r²SCAN+rVV10 run on SOCl2 on Si(100)-(2×1) with each dimer atom capped by a single Cl, coverage 0.85 per nm², intact (remark: at best metastable, as a reacted form is lower in r2SCAN+rVV10) finished: net Bader charge of the adsorbate = -0.01 e, ΔE_vac on adsorption = 0.40 eV
rev-vdW-DF2 run on Ti(CH3) adsorbed on Al-terminated Al3Ti(110) finished: net Bader charge of the adsorbate = 0.01 e, work function shift on adsorption at 1 adsorbate per 1.4 nm² = -0.35 eV, highest harmonic vibrational frequency of the adsorbate = 3019 cm-1
r²SCAN+rVV10 run on PhSH adsorbed on bare Cu2O(111), coverage 0.81 per nm², intact finished: net Bader charge of the adsorbate = 0.15 e, ΔE_vac on adsorption = -0.68 eV
rev-vdW-DF2 run on adsorbed MoCl on Si-terminated Mo3Si(110) finished: net Bader charge of the adsorbate = 0.05 e, work function shift on adsorption at 1 adsorbate per 1.35 nm² = 0.42 eV, highest harmonic vibrational frequency of the adsorbate = 376 cm-1
r²SCAN+rVV10 run on pyridine adsorbed on hydroxylated monoclinic HfO2(-111), with 2.3 terminal OH, 2.3 bridging OH and 2.3 H2O per nm², coverage 0.76 per nm², intact finished: net Bader charge of the adsorbate = 0.06 e, ΔE_vac on adsorption = -0.86 eV
r²SCAN+rVV10 run on CH4 adsorbed on bare hexagonal La2O3(0001), coverage 0.83 per nm², intact finished: net Bader charge of the adsorbate = -0.01 e, ΔE_vac on adsorption = -0.08 eV
r²SCAN+rVV10 run on CH4 on an initially clean (010) face of NiSi, orthorhombic Pnma cell, shortest axis b, coverage 0.89 per nm², intact (remark: the thin slab distorts; the surface is metastable, as it has a lower form) finished: net Bader charge of the adsorbate = -0.02 e, work function change upon adsorption = -0.18 eV
r²SCAN+rVV10 run on H2S on fluorinated m-ZrO2(-111), surface F density 18.0 × 10¹⁴ cm⁻², coverage 0.75 per nm², intact (remark: the surface is metastable, as it has a lower form; a bond of the surface opens) finished: net Bader charge of the adsorbate = 0.13 e, ΔE_vac on adsorption = -0.29 eV
r²SCAN+rVV10 run on NiCp2 adsorbed on bare CoSi2(111), ending in a Si-Co-Si trilayer, coverage 0.91 per nm², intact (remark: partly dissociated, with a bond stretched by over 18%) finished: net Bader charge of the adsorbate = -0.45 e, work function change upon adsorption = -1.42 eV, adsorbate magnetic moment, Hirshfeld spin analysis, magnitude = 0.00 Bohr magnetons
rev-vdW-DF2 run on SiH2CH3 adsorbed on the Co(0001) surface finished: net Bader charge of the adsorbate = 0.16 e, work function shift on adsorption at 1 adsorbate per 0.85 nm² = -0.75 eV, highest harmonic vibrational frequency of the adsorbate = 3033 cm-1
rev-vdW-DF2 run on CCCO adsorbed on the Cu(111) surface finished: net Bader charge of the adsorbate = -0.46 e, work function shift on adsorption at 1 adsorbate per 0.9 nm² = 0.20 eV, highest harmonic vibrational frequency of the adsorbate = 2201 cm-1
rev-vdW-DF2 run on Ti(CH3NCH2) adsorbed on Ti5Si3(0001) exposing both Si and Ti atoms finished: net Bader charge of the adsorbate = 0.03 e, work function shift on adsorption at 1 adsorbate per 1.44 nm² = -0.59 eV, highest harmonic vibrational frequency of the adsorbate = 2958 cm-1
rev-vdW-DF2 run on CCHCHCHCC adsorbed on Al3Sc(111) exposing both Al and Sc atoms finished: net Bader charge of the adsorbate = -3.01 e, work function shift on adsorption at 1 adsorbate per 1.16 nm² = -0.21 eV, highest harmonic vibrational frequency of the adsorbate = 3078 cm-1
rev-vdW-DF2 run on atomic O on Rh(211) finished: net Bader charge of the adsorbate = -0.71 e, work function shift on adsorption at 1 adsorbate per 1.07 nm² = 0.28 eV, highest harmonic vibrational frequency of the adsorbate = 538 cm-1
r²SCAN+rVV10 run on CoCp(CO)2 adsorbed on 4H-SiC(0001), with one OH on each top Si atom, coverage 1.02 per nm², intact (remark: an idealized termination) finished: net Bader charge of the adsorbate = 0.01 e, ΔE_vac on adsorption = -0.36 eV
r²SCAN+rVV10 run on TaCl5 adsorbed on a clean amorphous InGaZnO4 surface, coverage 0.86 per nm², intact (remark: partly dissociated, with a bond stretched by over 18%; one small patch, and a learned potential made the glass; a bond of the surface opens) finished: net Bader charge of the adsorbate = -0.11 e, ΔE_vac on adsorption = 0.19 eV
r²SCAN+rVV10 run on RuCp2 adsorbed on bare GaN(10-10), coverage 1.01 per nm², intact (remark: partly dissociated, with a bond stretched by over 18%) finished: net Bader charge of the adsorbate = 0.22 e, ΔE_vac on adsorption = -1.02 eV
r²SCAN+rVV10 run on MoCl5 on amorphous SiO2 (4.1 F per nm²), coverage 0.69 per nm², intact (remark: one small patch, and a learned potential made the glass; the surface is metastable, as it has a lower form) finished: net Bader charge of the adsorbate = 0.04 e, ΔE_vac on adsorption = -0.29 eV, adsorbate magnetic moment, Hirshfeld spin analysis, magnitude = 0.98 Bohr magnetons
r²SCAN+rVV10 run on EtI adsorbed on TiN(111), with a full layer of O in the places of the next N, and H on one O in three, coverage 1.08 per nm², intact (remark: an idealized termination) finished: net Bader charge of the adsorbate = 0.05 e, work function change upon adsorption = 0.05 eV
r²SCAN+rVV10 run on SiMe2(NMe2)2 adsorbed on Si0.5Ge0.5(100), with OH on each dimer's Si and H on its Ge, on alternate sides of the row, coverage 0.82 per nm², intact (remark: one random arrangement of the alloy) finished: net Bader charge of the adsorbate = 0.09 e, ΔE_vac on adsorption = -0.52 eV
r²SCAN+rVV10 run on tricarbonyl(2,3-dimethylbutadiene)ruthenium adsorbed on bare α-MoO3(010), coverage 0.77 per nm², intact (remark: the gap nearly closes, so it's sensitive to the cell and method) finished: net Bader charge of the adsorbate = 0.17 e, ΔE_vac on adsorption = -0.70 eV
rev-vdW-DF2 run on MoCl adsorbed on Mo(110) with an I precoverage of 6.2 nm⁻², 1.12 nm² cell finished: net Bader charge of the adsorbate = -0.06 e, adsorption-induced work function change = 0.38 eV, highest harmonic vibrational frequency of the adsorbate = 333 cm-1
rev-vdW-DF2 run on Ru(chd)(CO)2 adsorbed on Ru(10-11), chd: 1,3-cyclohexadiene (remark: some starts fell apart, so it may be short-lived) finished: net Bader charge of the adsorbate = -1.00 e, work function shift on adsorption at 1 adsorbate per 1.59 nm² = -0.59 eV, highest harmonic vibrational frequency of the adsorbate = 3103 cm-1
r²SCAN+rVV10 run on SiHMe3 adsorbed on bare RuAl(110), coverage 1.00 per nm², intact (remark: at best metastable, as a reacted form is lower in r2SCAN+rVV10) finished: net Bader charge of the adsorbate = -0.01 e, work function change upon adsorption = -0.48 eV
rev-vdW-DF2 run on CNH2 on N-terminated ε-TaN(10-11) finished: net Bader charge of the adsorbate = -1.02 e, work function shift on adsorption at 1 adsorbate per 1.12 nm² = -0.54 eV, highest harmonic vibrational frequency of the adsorbate = 3408 cm-1
r²SCAN+rVV10 run on CO adsorbed on a freestanding MoS2 monolayer with one S vacancy per 16 top-layer S sites, coverage 0.72 per nm², intact (remark: not fully relaxed) finished: net Bader charge of the adsorbate = -0.60 e, ΔE_vac on adsorption = 0.10 eV, adsorbate magnetic moment, Hirshfeld spin analysis, magnitude = 0.61 Bohr magnetons
r²SCAN+rVV10 run on AlEt3 adsorbed on a free sheet of graphene, coverage 0.77 per nm², intact finished: net Bader charge of the adsorbate = -0.01 e, work function change upon adsorption = 0.12 eV
rev-vdW-DF2 run on NiCp adsorbed on Al/Ni-terminated NiAl(110) precovered with 12.8 Al per nm², 0.94 nm² cell finished: net Bader charge of the adsorbate = -1.83 e, adsorption-induced work function change = -0.50 eV, highest harmonic vibrational frequency of the adsorbate = 3152 cm-1
r²SCAN+rVV10 run on adsorption of Ir(acac)3 on hydroxylated α-Al2O3(0001) carrying 15.3 bridging OH per nm², coverage 0.73 per nm², intact finished: net Bader charge of the adsorbate = -0.02 e, ΔE_vac on adsorption = 0.01 eV
rev-vdW-DF2 run on CH2C(C)C adsorbed on the Ni(111) surface finished: net Bader charge of the adsorbate = -0.77 e, work function shift on adsorption at 1 adsorbate per 0.85 nm² = -0.43 eV, highest harmonic vibrational frequency of the adsorbate = 3160 cm-1
rev-vdW-DF2 run on CH2CHCHC adsorbed on the Ir(211) surface finished: net Bader charge of the adsorbate = -0.39 e, work function shift on adsorption at 1 adsorbate per 1.09 nm² = -0.67 eV, highest harmonic vibrational frequency of the adsorbate = 3068 cm-1
r²SCAN+rVV10 run on NH2 on Ge(100)-(2×1) with each dimer atom capped by a single Cl, coverage 0.78 per nm², intact (remark: at best metastable, as a reacted form is lower in r2SCAN+rVV10; a bond of the surface opens) finished: net Bader charge of the adsorbate = -0.48 e, ΔE_vac on adsorption = -0.18 eV, adsorbate magnetic moment, Hirshfeld spin analysis, magnitude = 0.00 Bohr magnetons